Simulation summary

## MgHg₄STe₄ (#119), biaxially strained by -1.5% in the (001) plane
DFT (PBEsol) results
wavenumber of the lowest-lying optical phonon at the Brillouin zone centre (negative if imaginary): 13.20 cm⁻¹

## RbLiPdF₆ (#149)
r2SCAN+D3(BJ)-ATM results
wavenumber of the lowest-lying optical phonon at the Brillouin zone centre (negative if imaginary): 64.86 cm⁻¹
mean electronic dielectric constant ε∞: 2.253
static refractive index n(0) averaged over directions: 1.501
birefringence n∥ − n⊥ relative to the optic axis: -0.054